First-principles data

orthorhombic sodium nitrite (NaNO2) (No. 44) by r²SCAN => electron effective mass for density of states calculations 5.1 mₑ, effective density of states for electrons at T = 300 K 2.9e+20 per cm³, hole effective mass m_p* 11 mₑ, DOS effective mass m*_DOS (holes) 29 mₑ, effective density of states in the valence band at 300 K 3.9e+21 per cm³, energy separation between the two highest valence bands 0.83 eV
CaB8O11(OH)4 (P21) by r²SCAN => electron effective mass for density of states calculations 0.66 mₑ, effective density of states for electrons at T = 300 K 1.3e+19 per cm³, energy of the next conduction band above the lowest one 1.13 eV, hole effective mass m_p* 4.8 mₑ, DOS effective mass m*_DOS (holes) 6.1 mₑ, effective density of states in the valence band at 300 K 3.7e+20 per cm³
monoclinic CsBaMnS4 (No. 11) by r2SCAN+rVV10 => electron effective mass for density of states calculations 1.1 mₑ, effective density of states for electrons at T = 300 K 2.9e+19 per cm³, energy of the next same-spin conduction band above the lowest conduction band 0.20 eV, absolute energy difference between the majority- and minority-spin conduction band edges 0.86 eV, hole effective mass m_p* 1.7 mₑ, DOS effective mass m*_DOS (holes) 1.7 mₑ
monoclinic Cm(CN2)Cl (No. 11) by r²SCAN => electron effective mass for density of states calculations 12 mₑ, effective density of states for electrons at T = 300 K 1.1e+21 per cm³, energy of the next same-spin conduction band above the lowest conduction band 0.00 eV, hole effective mass m_p* 2.6 mₑ, DOS effective mass m*_DOS (holes) 6.5 mₑ, effective density of states in the valence band at 300 K 4.2e+20 per cm³
rhombohedral Ba3CeScS6 (No. 167) by r2SCAN+rVV10 => electron effective mass for density of states calculations 5.4 mₑ, effective density of states for electrons at T = 300 K 3.2e+20 per cm³, energy of the next same-spin conduction band above the lowest conduction band 0.03 eV, DOS effective mass m*_DOS (holes) 17 mₑ, effective density of states in the valence band at 300 K 1.8e+21 per cm³, splitting between the top valence band and the next same-spin band 0.03 eV
NaCu3F7 (C2/c) by r²SCAN => electron effective mass for density of states calculations 12 mₑ, effective density of states for electrons at T = 300 K 1e+21 per cm³, energy of the next same-spin conduction band above the lowest conduction band 0.02 eV, hole effective mass m_p* 28 mₑ, DOS effective mass m*_DOS (holes) 15 mₑ, effective density of states in the valence band at 300 K 1.5e+21 per cm³
triclinic C9H7ClN2O2 (No. 2) by r2SCAN+rVV10 => electron effective mass for density of states calculations 6.5 mₑ, effective density of states for electrons at T = 300 K 4.2e+20 per cm³, energy of the next conduction band above the lowest one 0.09 eV, hole effective mass m_p* 2.8 mₑ, DOS effective mass m*_DOS (holes) 5.7 mₑ, effective density of states in the valence band at 300 K 3.4e+20 per cm³
Al2SiO5 (Pm) by r²SCAN => electron effective mass for density of states calculations 0.45 mₑ, effective density of states for electrons at T = 300 K 7.6e+18 per cm³, energy of the next conduction band above the lowest one 1.30 eV, hole effective mass m_p* 13 mₑ, DOS effective mass m*_DOS (holes) 7.8 mₑ, effective density of states in the valence band at 300 K 5.4e+20 per cm³
monoclinic BaAm(PO4)2 (No. 15) by r²SCAN => electron effective mass for density of states calculations 5.6 mₑ, effective density of states for electrons at T = 300 K 3.3e+20 per cm³, energy of the next same-spin conduction band above the lowest conduction band 0.00 eV, absolute energy difference between the majority- and minority-spin conduction band edges 2.08 eV, hole effective mass m_p* 14 mₑ, DOS effective mass m*_DOS (holes) 8.8 mₑ
rhombohedral K2LiSbBr6 (No. 148) by r2SCAN+rVV10 => electron effective mass for density of states calculations 2.6 mₑ, effective density of states for electrons at T = 300 K 1.1e+20 per cm³, energy of the next conduction band above the lowest one 0.18 eV, hole effective mass m_p* 2.0 mₑ, DOS effective mass m*_DOS (holes) 5.2 mₑ, effective density of states in the valence band at 300 K 3e+20 per cm³
monoclinic La5YN6 (No. 12) by r²SCAN => electron effective mass for density of states calculations 0.61 mₑ, effective density of states for electrons at T = 300 K 1.2e+19 per cm³, energy of the next conduction band above the lowest one 0.98 eV, hole effective mass m_p* 0.70 mₑ, DOS effective mass m*_DOS (holes) 1.5 mₑ, effective density of states in the valence band at 300 K 4.6e+19 per cm³
trigonal RbAgGa2Cl8 (No. 147) by r2SCAN+rVV10 => electron effective mass for density of states calculations 0.47 mₑ, effective density of states for electrons at T = 300 K 8e+18 per cm³, energy of the next conduction band above the lowest one 0.97 eV, hole effective mass m_p* 7.7 mₑ, DOS effective mass m*_DOS (holes) 12 mₑ, effective density of states in the valence band at 300 K 9.9e+20 per cm³
monoclinic NH4LuP2O7 (No. 14) by r²SCAN => electron effective mass for density of states calculations 0.54 mₑ, effective density of states for electrons at T = 300 K 1e+19 per cm³, energy of the next conduction band above the lowest one 1.11 eV, hole effective mass m_p* 18 mₑ, DOS effective mass m*_DOS (holes) 14 mₑ, effective density of states in the valence band at 300 K 1.4e+21 per cm³
C7H11O15S2Sc3 (P-1) by r2SCAN+rVV10 => electron effective mass for density of states calculations 8.5 mₑ, effective density of states for electrons at T = 300 K 6.2e+20 per cm³, energy of the next conduction band above the lowest one 0.26 eV, hole effective mass m_p* 43 mₑ, DOS effective mass m*_DOS (holes) 17 mₑ, effective density of states in the valence band at 300 K 1.8e+21 per cm³
hexagonal CsMnH3 (No. 194) by r²SCAN => electron effective mass for density of states calculations 1.1 mₑ, effective density of states for electrons at T = 300 K 3e+19 per cm³, energy of the next same-spin conduction band above the lowest conduction band 0.34 eV, hole effective mass m_p* 5.3 mₑ, DOS effective mass m*_DOS (holes) 6.7 mₑ, effective density of states in the valence band at 300 K 4.4e+20 per cm³
K3TaTe3S (R3m) by r2SCAN+rVV10 => electron effective mass for density of states calculations 2.2 mₑ, effective density of states for electrons at T = 300 K 8.3e+19 per cm³, energy of the next conduction band above the lowest one 0.00 eV, hole effective mass m_p* 0.70 mₑ, DOS effective mass m*_DOS (holes) 0.76 mₑ, effective density of states in the valence band at 300 K 1.7e+19 per cm³
tetragonal Li2SrZrO4 (No. 121) by r²SCAN => electron effective mass for density of states calculations 0.72 mₑ, effective density of states for electrons at T = 300 K 1.5e+19 per cm³, energy of the next conduction band above the lowest one 0.89 eV, hole effective mass m_p* 4.4 mₑ, DOS effective mass m*_DOS (holes) 8.4 mₑ, effective density of states in the valence band at 300 K 6.1e+20 per cm³
monoclinic SbP3Se9 (No. 9) by r2SCAN+rVV10 => electron effective mass for density of states calculations 1.8 mₑ, effective density of states for electrons at T = 300 K 6.1e+19 per cm³, energy of the next conduction band above the lowest one 0.00 eV, hole effective mass m_p* 2.3 mₑ, DOS effective mass m*_DOS (holes) 5.7 mₑ, effective density of states in the valence band at 300 K 3.4e+20 per cm³
2H delafossite silver aluminate by r²SCAN => electron effective mass for density of states calculations 0.65 mₑ, effective density of states for electrons at T = 300 K 1.3e+19 per cm³, energy of the next conduction band above the lowest one 1.44 eV, hole effective mass m_p* 2.6 mₑ, DOS effective mass m*_DOS (holes) 17 mₑ, effective density of states in the valence band at 300 K 1.8e+21 per cm³
orthorhombic Na2(SH)(SeH) (No. 26) by r²SCAN => electron effective mass for density of states calculations 0.42 mₑ, effective density of states for electrons at T = 300 K 6.8e+18 per cm³, energy of the next conduction band above the lowest one 0.77 eV, hole effective mass m_p* 1.6 mₑ, DOS effective mass m*_DOS (holes) 3.9 mₑ, effective density of states in the valence band at 300 K 1.9e+20 per cm³
tetragonal Rb4SiTe4 (No. 137) by r2SCAN+rVV10 => electron effective mass for density of states calculations 1.5 mₑ, effective density of states for electrons at T = 300 K 4.6e+19 per cm³, energy of the next conduction band above the lowest one 0.00 eV, hole effective mass m_p* 5.4 mₑ, DOS effective mass m*_DOS (holes) 11 mₑ, effective density of states in the valence band at 300 K 9.2e+20 per cm³
C14H13Cl2NO4 (P-1) by r2SCAN+rVV10 => electron effective mass for density of states calculations 8.2 mₑ, effective density of states for electrons at T = 300 K 5.9e+20 per cm³, energy of the next conduction band above the lowest one 0.00 eV, hole effective mass m_p* 19 mₑ, DOS effective mass m*_DOS (holes) 12 mₑ, effective density of states in the valence band at 300 K 1.1e+21 per cm³
triclinic K2Li2GeO4 (No. 2) by r²SCAN => electron effective mass for density of states calculations 0.48 mₑ, effective density of states for electrons at T = 300 K 8.3e+18 per cm³, energy of the next conduction band above the lowest one 1.93 eV, hole effective mass m_p* 6.0 mₑ, DOS effective mass m*_DOS (holes) 9.8 mₑ, effective density of states in the valence band at 300 K 7.7e+20 per cm³
K2Mn2C12O12·2H2O (P21/c) by r2SCAN+rVV10 => electron effective mass for density of states calculations 13 mₑ, effective density of states for electrons at T = 300 K 1.1e+21 per cm³, energy of the next same-spin conduction band above the lowest conduction band 0.00 eV, DOS effective mass m*_DOS (holes) 23 mₑ, effective density of states in the valence band at 300 K 2.8e+21 per cm³, splitting between the top valence band and the next same-spin band 0.00 eV